Calculated properties

thermal ALD of Ni2Si on Ni-terminated δ-Ni2Si(100) (axes b < a < c) from NiCp(NO), then SiH4, then H2, doses: 10 Pa for 2 s then 100 Pa for 10 s then 100 Pa for 10 s, with 5 s purges | a mean-field microkinetic model on RPBE//rev-vdW-DF2 (worse than guessing on published processes) (remark: this model missed its lab check; the precursor already loosens a ligand as it lands; the model has no sink for the precursor's carbon, so any that stays limits growth; saturation is unsure, as dense layers rebuild the surface; self-limited growth, off the film's composition) | net per-cycle Ni growth at 200 °C 2.1 atoms/nm² | net per-cycle Si growth at 200 °C 4.3 atoms/nm² | net per-cycle Ni growth at 300 °C 2.1 atoms/nm² | net per-cycle Si growth at 300 °C 4.2 atoms/nm² | net per-cycle Ni growth at 400 °C 2.1 atoms/nm² | net per-cycle Si growth at 400 °C 4.3 atoms/nm²
thermal atomic layer deposition of NiSi<sub>2</sub> from Ni(CO)<sub>4</sub>, followed by SiH<sub>4</sub> and then H<sub>2</sub>, on the Si-terminated NiSi<sub>2</sub>(111) surface, doses: 10 Pa for 2 s then 100 Pa for 10 s then 100 Pa for 10 s, with 5 s purges | a mean-field microkinetic model on RPBE//rev-vdW-DF2 (worse than guessing on published processes) (remark: this model missed its lab check; growth from the precursor alone may be false; the model has no sink for the precursor's carbon, so any that stays limits growth; saturation is unsure, as dense layers rebuild the surface; no growth of NiSi2; that may be false, as this functional puts deposition too far uphill) | net per-cycle Ni growth at 400 °C 0.00 atoms/nm² | net per-cycle Si growth at 400 °C 0.00 atoms/nm²